At the r²SCAN level, RbHgScF6 (P312) shows a static k value of 7.6.
At the PBEsol level, GaAlB2N4 (Cm) shows a static k value of 10.2.
According to PBEsol, BaSr2CaO4 (Cmmm) ((001) biaxial strain, ε = -2.4%) has a static k value of 23.4.
At the PBEsol level, CsLiCdSe2 (I-4m2) shows a static k value of 10.6.
According to r²SCAN, LuSb2O4Cl (P4/mmm) has a static k value of 36.3.
According to PBEsol, BaSnN2 (I-42d) has a static k value of 18.9.
According to r²SCAN, RbLi2InBr5Cl (P1) has a static k value of 7.1.
According to r2SCAN+D3(BJ)-ATM, Rb2Po (I4/mmm) has a static k value of 5.6.
According to PBEsol, Cs2Li4Br5Cl (I-42m) (+2.4% shear, axes [100] and [001]) has a static k value of 6.0.
At the PBEsol level, Ca6PtO8 (Fm-3m) shows a static k value of 12.1.
According to r2SCAN+D3(BJ)-ATM, ZnCdSSe (Cm) has a static k value of 9.1.
At the PBEsol level, BeCuGaTe3 (Cm) (remark: doubtful) shows a static k value of 13.0.
According to r2SCAN+D3(BJ), YInGaAlN4 (Pm) has a static k value of 11.5.
According to r²SCAN, CdB2SiO6 (R-3) (lattice parameters set to CdB2GeO6 values) has a static k value of 10.6.
At the r2SCAN+D4 level, SiC2N4 (Pn-3m) (P = 2 GPa) shows a static k value of 4.5.
At the PBEsol level, ZnSiN2 (I-42d) shows a static k value of 9.5.